DFT results

When a FePdRh(110) slab (space group P4/nmm) (slab thickness = 7.6 Å) is calculated with DFT (r2SCAN), the density of states within about 0.2 eV of the Fermi level is 0.880 states/eV per atom, the spin polarisation near the Fermi level is -29.44 % and the largest spin moment on one atom is 3.383 μB.
We ran rMGGAC on a PPtRu(110) slab (space group F-43m) (slab thickness = 3.9 Å) and found that its density of states within about 0.2 eV of the Fermi level is 1.125 states/eV per atom.
We ran DFT (PBEsol) on TaCoNiSi3 (space group R3m) and found that its density of states within about 0.2 eV of the Fermi level is 0.242 states/eV per atom, its shear modulus (Hill average) is 88.38 GPa, its Young's modulus (Hill average) is 229.4 GPa, its elastic constant C11 is 318.6 GPa, its elastic constant C12 is 130.1 GPa and its elastic constant C13 is 117.3 GPa.
We ran PBEsol+SOC on an As<sub>5</sub>Cu<sub>4</sub>U<sub>2</sub>(101) slab (space group I4/mmm) (slab thickness = 3.9 Å) (remark: doubtful) and found that its density of states within about 0.2 eV of the Fermi level is 1.355 states/eV per atom, its largest spin moment on one atom is 0.866 μB and its largest orbital moment on one atom, in size is 1.784 μB.
We ran DFT (PBEsol) on the (100) surface of UBN (space group Cmcm) (3.5 Å film) and found that its density of states within about 0.2 eV of the Fermi level is 2.648 states/eV per atom.
We ran DFT (PBEsol) on a BNb<sub>4</sub>Si(101) slab (space group P4/mcc) (slab thickness = 5.7 Å) and found that its density of states within about 0.2 eV of the Fermi level is 0.848 states/eV per atom.
We ran DFT (r2SCAN) on a NiSiZr(001) slab (space group I4/mmm) (slab thickness = 12.9 Å) and found that its density of states within about 0.2 eV of the Fermi level is 0.544 states/eV per atom.
When a (001) surface slab of CrEuO<sub>3</sub> (t ≈ 8 Å, outermost O atoms replaced with Se) is calculated with DFT (r2SCAN), the density of states within about 0.2 eV of the Fermi level is 0.575 states/eV per atom, the spin polarisation near the Fermi level is 99.93 % and the largest spin moment on one atom is 6.357 μB.